Computed values

- clean Ta(110) surface, surface Ta atom (bonded to 10 Ta, and to B of the adsorbate; level with the adsorbate-free surface's top heavy atom; Ta-Ta 2.80 to 3.33 Å, Ta-adsorbate B 2.72 Å) beside reacted BCl3 (split into BCl (on Ta) and 2 × Cl (on Ta)), areal coverage of 0.81 per square nanometer: RPBE ΔSCF on r²SCAN+rVV10 geometries (remark: its lab check passed, but had no case like this; other products may be lower) EB(Ta 4f7/2) (EF = 0, calibrated to one experimental line) 21.99 eV, EB(Ta 4f7/2) − EB(substrate Ta 4f7/2) 0.43 eV